{"formula": "Nb4Ni3", "sg": "No. 191", "case": "in the unit cell of Nb4Au3", "xc": "r2SCAN", "bulk modulus B [GPa]": 75}
{"formula": "InAlPSb", "sg": "No. 115", "case": "in the unit cell of InGaPSb", "xc": "PET-MAD-S 1.6 (machine-learned potential)", "bulk modulus B [GPa]": 59}